Crystal  Space group  Functional  Remark  Mean electron effective mass [m_e]
ordered Mg0.5Hg0.5S  Pmn21, no. 31  r2SCAN-L  -  0.23
MgGa2SeSTe2  P1, no. 1  GGA-PBEsol  -  0.20
CdPbSe2  C2/m, no. 12  rev-vdW-DF2  -  0.24
RbNa5H6  P-62m  r2SCAN meta-GGA  -  0.59
KTl2InF4  Pm, no. 6  GGA-PBEsol  -  0.54
LiScNiSi  F-43m, no. 216  mBJ  -  0.87
CdMg2S2O  Cm, no. 8  EV93  -  0.30
Cs3Au2Br  P4/mmm, no. 123  GGA-PBEsol  doubtful  0.36
zinc diphosphide  I4122, no. 98  r2SCAN meta-GGA  -  0.27
ordered Cd0.25Hg0.25Zn0.5S  Cm, no. 8  AM05  -  0.12
ZnIn4As4S  R3m  r2SCAN+rVV10  doubtful: the gap is so narrow that the bands may be inverted  0.03
ordered K0.5Rb0.5HF2  I422, no. 97  r2SCAN meta-GGA  -  0.55
ZnTaVO6  P1  HSE06 hybrid DFT  doubtful  4.39
ordered Mg0.5Cd0.25Zn0.25O  I-42m, no. 121  AM05  -  0.23
TlMgInI2Br4  C2, no. 5  GGA-PBEsol  -  0.77
MgCdPbZnSe4  I-4, no. 82  r2SCAN meta-GGA  -  0.45
LaGaCO  R-3m, no. 166  GGA-PBEsol  -  0.52
indium arsenate  Cmcm, no. 63  GGA-PBEsol  -  0.28
GeSbS3  R-3, no. 148  rVV10  -  0.16
ordered K2PtSTe0.5Se0.5  Cm, no. 8  GGA-PBEsol  doubtful  0.52
Li2ReBr6  R-3, no. 148  GGA-PBEsol  not the ground state; doubtful  1.55
Sc3In2AlN6  Amm2  GGA-PBEsol  doubtful  0.31
Ba3Mg3SbAs2H3  R3, no. 146  N12  doubtful  0.27
Fr2KBiH2F4  I4/mmm, no. 139  r2SCAN meta-GGA  -  0.75
Mg2Cd2S3Se  P3m1  r2SCAN meta-GGA  -  0.20
strontium yttrium oxide  Cmcm, no. 63  DFT-LDA  -  0.71
MgZn5Te6  P3m1, no. 156  PBEsol+U  -  0.12
Fr3YF6  I4/m  GGA-PBEsol  -  0.40
ordered SrAl2Te2.5Se1.5  P1, no. 1  r2SCAN meta-GGA  doubtful  0.35
strontium arsenide  P-3m1, no. 164  HSE06 hybrid DFT  doubtful: it relaxed to a cell whose proportions differ from the given one's by over 8%  0.17
Sr3Ga2O6  I4/mmm, no. 139  GGA-PBEsol  -  0.34
Na3LiSr2Se4  Cm  GGA-PBEsol  -  0.22